First-principles data

crystal; space group; method; remark; YCu2Ga2–YCu2Al2 mixing energy (I4/mmm endmembers as reference) [meV per atom]
intermetallic Y2Cu4Al3Ga; Amm2; PET-OMAD-S (machine-learned potential); doubtful: the cell and its end members may not have kept one structure; -4.459